Compound, Symmetry, Case, Functional, Remark, Volume [Å3/atom]
CuCoTa2, P4/mmm, -, EAM (force field), doubtful: it relaxed to a cell whose proportions differ from the given one's by over 8%, 14.1
ordered Sn0.5Si0.5C, P-4m2, -0.5% (100) biaxial strain, DFT-LDA, -, 12.5
Al2FeLa3O9, P4/mmm, -1.5% uniaxial strain parallel to [001], CHGNet 0.3.0 (machine-learned potential), -, 11.4
NaNbN2, R-3m, +2% biaxial strain in the (0001) plane, DFT (PBEsol), -, 12.1